Crystal & Symmetry & Case & Functional & Result & experiment \\
\hline
Ge$_4$SSe$_2$Te & R3m & - & PET-MAD-S 1.6 (machine-learned potential) & formation energy per atom -0.12 eV/atom & - \\
KRbCs$_4$Sb$_2$ & P$\bar{6}$2m & - & DFT-r2SCAN & hole effective mass (harmonic mean over directions) 1.356 m_0 & - \\
ZrSrBaS$_4$ & P2$_1$/m & - & MS1 & hole effective mass (harmonic mean over directions) 1.464 m_0 & - \\
WScLaO$_6$ & P312 & - & PET-OMat-S (machine-learned potential) & lowest optical phonon frequency at Γ (imaginary shown as negative) 107.5 cm-1 & - \\
SnGe$_4$Si$_7$ & Cm & biaxial ε$_∥$ = -1%, (010) plane & DFT-PBEsol & strain energy 2.581 meV/atom; average in-plane stress (σ$_{xx}$ + σ$_{yy}$)/2 (tensile > 0) -1.875 GPa & - \\
In3GaBP5 & R3m & - & DFT-PBEsol & atomic volume 21.5 A^3/atom & - \\
Hf$_2$CN$_4$ & P$\bar{3}$m1 & biaxial ε$_∥$ = +3%, (0001) plane & HSE06+BSE & electron–hole binding energy of the lowest direct excitonic state 0.350 eV; refractive index n at 589 nm with electron-hole interaction 2.541 & - \\
BiGd$_4$SbO$_4$ & P4/mmm & - & HISS & atomic volume 20.6 A^3/atom & - \\
Sc$_2$ZnGeN$_4$ & I$\bar{4}$2m & - & M11 & calculated lowest direct band-gap energy E$_{dir}$ 9.318 eV & - \\
Ni$_6$HfGe$_6$ & P6/mmm & +1.5% (0001) biaxial strain, out-of-plane dimension fixed & HSE12s+SOC & calculated E$_g$ 0.00 eV & - \\
P & P42/mnm & - & r2SCAN+D3(BJ) & ρ$_{calc}$ 2.805 g/cm3; mean NN distance 2.043 angstrom; unit cell dimension a 3.569 angstrom; unit-cell edge length c 5.758 angstrom; minimum P–neighbor distance d$_{min}$ 2.043 angstrom & P (P4 molecular solid): density = 1.82 g/cm³ (298 K) \\
Ga$_3$B$_3$As$_4$Sb$_2$ & P3m1 & - & SCAN+rVV10 & atomic volume 19.6 A^3/atom & - \\